{"compound": "ordered CoSn0.5Ge0.5(010)", "space_group": "No. 14", "system": "9.4 Å thin film", "method": "HSE06 hybrid DFT", "density of states within about 0.2 eV of the Fermi level [states/eV per atom]": 0.356}
{"compound": "Hf4O3N2", "space_group": "No. 12", "method": "MACE-MPA-0 (machine-learned potential)", "bulk modulus [GPa]": 116}